chalcopyrite silver indium selenide(110) in I-42d, 8.8 Å slab by PET-OMAD-S+D3(BJ) (machine-learned potential) -> specific surface energy 0.55 J m⁻²
Si2TaTi(100) in Immm, 5.4 Å slab by PW91 (remark: doubtful: it includes the strain energy of another functional's geometry) -> specific surface energy 1.96 J m⁻²
CoFePd2(110) in Pmmm, 8.8 Å slab by EAM (force field) -> specific surface energy 1.62 J m⁻²
ordered In0.5Al0.5N(100) in Pna2_1, 5.7 Å slab by LDA (remark: doubtful: it includes the strain energy of another functional's geometry) -> specific surface energy 1.86 J m⁻²
ordered Sn0.5Ge0.5S(010) in Cm, 5.9 Å slab by revPBE (remark: doubtful: it includes the strain energy of another functional's geometry) -> specific surface energy 0.18 J m⁻²
B1 lead selenide(001), 15.5 Å slab by PBEsol (remark: doubtful: it includes the strain energy of another functional's geometry) -> specific surface energy 0.26 J m⁻²
TiTaSi4 in P2/c, (001) surface, 8.3 Å film by PBEsol -> specific surface energy 2.67 J m⁻²
GeSiO4 in Pmn21, (100) surface, 8.4 Å film by LAK (remark: doubtful: it includes the strain energy of another functional's geometry) -> specific surface energy 2.25 J m⁻²